{"formula": "SiCl2F2* → SiCl2F* + F* on the Si-terminated C54-TiSi2(111) surface", "xc": "rev-vdW-DF2", "remark": "not checked against measurements", "reaction energy with each species adsorbed separately [eV]": -0.29}
{"formula": "amorphous In-Ga-Zn-O (In:Ga:Zn = 2:1:1)", "case": "O atom (bonded to 2 In and 1 Zn; 3.76 Å from the defect) at an O vacancy holding one H (charge -1; as H on metal; the missing O was bonded to 2 In and 2 Zn; nearest metals Zn at 1.5 Å, Zn at 2.1 Å, In at 2.5 Å, In at 2.5 Å and In at 2.9 Å)", "xc": "r2SCAN meta-GGA", "remark": "not checked against measurements; a learned potential made the glass; it may ionize in a larger cell; metals trap two of the electrons, and in HSE06 such forms are almost never as stable as charge +1; includes a lasting rearrangement of the glass; without the cell's charged background, about 0.2 eV higher per unit of positive charge; with the core hole its sign may differ", "initial-state contribution to the O 1s binding energy shift from the average over O atoms in the defect-free film [eV]": -0.39, "initial-state contribution to the O 1s binding energy shift, referenced to the same atom with no defect present [eV]": 0.08}
{"formula": "gas-phase reaction InH2(NEtMe) → InH2(NHMe) + C2H4", "xc": "transition-state theory on CCSD(T)//PBE0-D3(BJ)", "remark": "not checked against measurements", "lg(k∞/s⁻¹) at T = 200 °C": -16.8, "lg(k∞/s⁻¹) at T = 300 °C": -11.4, "lg(k∞/s⁻¹) at T = 400 °C": -7.7}
{"formula": "indium(III) arsenide", "sg": "F-43m", "case": "antimony replacing indium at the intrinsic stacking fault on the (111) plane, net charge 0, measured from its energy on the bulk site", "xc": "PBEsol on rescaled r2SCAN geometries (VASP)", "remark": "not checked against measurements", "site energy ΔE in a hexagonal (h) stacking environment, 0.4 Å from the centre of the planar defect towards the cation-terminated face [eV]": -0.071, "E_site (hexagonal stacking, 3.1 Å from the fault midplane toward the anion face) [eV]": -0.015}
{"formula": "amorphous In-Ga-Zn-O (In:Ga:Zn = 2:1:2)", "case": "O atom (bonded to 1 In, 1 Ga and 1 Zn; 3.54 Å from the defect) at interstitial H (charge -1; as H on metal; nearest metals Zn at 1.7 Å, In at 1.8 Å, In at 2.4 Å, In at 3.1 Å and Zn at 3.6 Å)", "xc": "LAK on r2SCAN geometries", "remark": "such values missed their lab check; a learned potential made the glass; usually not the lowest form at this charge", "¹⁷O NMR quadrupolar coupling parameter C_Q [MHz]": 4.87}
{"formula": "phosphorus-doped oxide (PSG) with 1 P per 8 Si (Si32P4O74 cell)", "case": "reaction Si-O + HCl → Si-Cl + H-O of one molecule with one Si-O bond, in the cleavage product of an individual 1.63 Å Si–O bond chosen for a low-lying transition state, target Si bearing 4 O, departing O shared by 2 Si, bridging angle 127°", "xc": "r2SCAN+rVV10", "remark": "the glass is a bond-switching model", "attacked-Si Bader charge [e]": 3.20, "QTAIM charge of the leaving O atom [e]": -1.46, "Bader effective charge of the Cl atom originating from the molecule [e]": -0.75, "transferred-H Bader charge [e]": 0.64}
{"formula": "the gas-phase dissociative electron attachment e⁻ + WO3 → WO2 + O⁻", "xc": "PBE0-D3(BJ)//ωB97X-D3(BJ)", "remark": "not checked against measurements", "thermochemical threshold Eth(0 K) [eV]": 4.72}
{"formula": "amorphous SiO2 surface bearing 4.1 OH groups per nm²", "case": "reaction O-H* + Ru(PhEt)(Et-chd) → O-Ru(Et-chd)(PhEt·H)* (Ru(PhEt)(Et-chd) = (1-ethyl-1,4-cyclohexadiene)(ethylbenzene)ruthenium), 1.45 nm² supercell", "xc": "optB88-vdW//r2SCAN+rVV10", "remark": "r2SCAN+rVV10 missed its lab check on barriers; a lower path may exist; an approximate top, which may be no true saddle; one patch of a glass that a learned potential made; the adsorbed and transition states count from slightly different forms of the surface; the slab has a lower form", "Ea from the adsorbed state [eV]": 1.17}